First-principles data

BeMg3S4 [I-42m] by HSE06 -> volume 20.3 Å³ per atom
Zr$_{4}$Cd$_{2}$O [P-1] by HSE06 -> volume 19.4 Å³ per atom
MoSi2-type Au2Al [I4/mmm] by SevenNet-l3i5 (machine-learned potential) -> volume 16.9 Å³ per atom
Ta3GeSi5 [C2] by PBEsol -> volume 14.6 Å³ per atom